Computed values

At the GGA-PBEsol level, Ga3AsN2 (Cmc21) shows a lowest q = 0 optical phonon frequency ν_opt (minus sign if imaginary) of 95.34 cm⁻¹.

At the HSE level, tetragonal ZnLa2Mg (P4/mmm) shows a lowest q = 0 optical phonon frequency ν_opt (minus sign if imaginary) of 84.53 cm⁻¹.

According to r²SCAN+rVV10, tetragonal silicon monoarsenide (I4mm) has a bulk resistivity × MFP, basal plane of 8.145 10⁻¹⁶ Ω m² and a ρ0 × λ (∥ c) of 64.44 10⁻¹⁶ Ω m².

According to r²SCAN, rhombohedral In2Zn2CdO6 (R3m) (pressure: 5 GPa) has a lowest q = 0 optical phonon frequency ν_opt (minus sign if imaginary) of 37.42 cm⁻¹.

At the r²SCAN level, monoclinic AlGa3N4 (Cm) shows a density of 5.122 g/cc, an average nearest-neighbor distance of 1.749 Å, a cell length a of 11.27 Å, a b of 3.137 Å, a c of 5.431 Å and an angle between the a and c axes of the conventional cell of 99.28 deg.

According to GGA-PBEsol, LaNiZnSi (R3m) has an electrical resistivity at 300 K of 44.9 uOhm cm.

According to GGA-PBEsol, tetragonal Al2AuNb (P4/mmm) has a direction-averaged resistivity scaling figure of merit (ρ0λ) of 14.31 10⁻¹⁶ Ω m², a bulk resistivity × MFP, basal plane of 15.40 10⁻¹⁶ Ω m², a ρ0 × λ (∥ c) of 12.53 10⁻¹⁶ Ω m², a Poisson's ratio (Hill) of 0.371, a longitudinal acoustic velocity (polycrystalline average) of 4.839 km s⁻¹ and an aggregate shear-wave velocity VS of 2.189 km s⁻¹.

At the HSE level, orthorhombic PtW (Pmma) (remark: without LO-TO splitting) shows a maximum zone-center phonon frequency (no LO-TO splitting) of 192 cm⁻¹.

At the GGA-PBEsol level, trigonal Bi3Sb2S (P-3m1) shows a mean atomic volume of 28.8 Å³/atom.

At the MACE-MPA-0 (machine-learned potential) level, NaInO2 (R3m) shows an E_f of -1.73 eV atom⁻¹.

According to r²SCAN, orthorhombic Ga3Ti2B (Imm2) has a density of 6.195 g/cc, an average nearest-neighbor distance of 2.308 Å, a cell length a of 3.780 Å, a b of 6.815 Å, a c of 6.570 Å and a mean interatomic distance between boron and its 3 nearest neighbouring atoms of 2.068 Å.

According to LDA, ScLaAgCu (F-43m) has a computed band gap of 0.00 eV.

At the PET-MAD-S 1.6 (machine-learned potential) level, tetragonal ZnBeSe2 (I-42d) shows a total energy with respect to the Pmn21 structure of -12.27 meV per atom.

At the r²SCAN level, Ba2ScBiO6 (R-3) (remark: doubtful) shows a static εr of 26.8.

At the r²SCAN+rVV10 level, tetragonal AlZn3Ni4 (I4/mmm) shows a mean atomic volume of 11.5 Å³/atom.

At the vdW-DF-cx level, Mo4Pt3Ag (Cmm2) (remark: doubtful: it includes the strain energy of another functional's geometry) shows an E_f of -0.12 eV atom⁻¹.

According to r²SCAN, monoclinic TiWSiGe3 (C2) has a cell length a of 4.831 Å, a b of 8.684 Å, a c of 4.938 Å, a density of 8.773 g/cc, an average nearest-neighbor distance of 2.550 Å and an angle between the a and c axes of the conventional cell of 119.2 deg.

According to r²SCAN+SOC, orthorhombic InAgPdCo (Pmmm) has a net magnetization of 0.44 μB/atom.

According to r²SCAN, trigonal NiPtSi (P3m1) (+3.6% strain applied along the [1-100] axis) has a mean atomic volume of 13.5 Å³/atom.

According to TM, orthorhombic VZr2B4 (Immm) (under biaxial strain of +2.4% in the (001) plane) has a mean atomic volume of 11.2 Å³/atom.

At the MS1 level, cubic Al2CoIr (Fm-3m) shows a computed band gap of 0.00 eV.

At the HSE level, rhombohedral SnNa2GeBr6 (R3) (remark: doubtful: the cell's symmetry or starting geometry may have kept it from a lower structure) shows a computed lowest direct bandgap of 2.321 eV.

According to r²SCAN, cubic ZnAuPdSc (F-43m) has a density of states within about 0.2 eV of the Fermi energy of 0.446 states/eV per atom, a ⟨vF⟩ of 7.358 10⁵ m/s, a Drude plasma energy ħω_p averaged over directions of 6.374 eV and a direction-averaged resistivity scaling figure of merit (ρ0λ) of 9.399 10⁻¹⁶ Ω m².

At the LDA level, orthorhombic Sb2O2S (Pnnm) (remark: doubtful: it relaxed to a cell whose proportions differ from the given one's by over 8%) shows a mean atomic volume of 16.2 Å³/atom.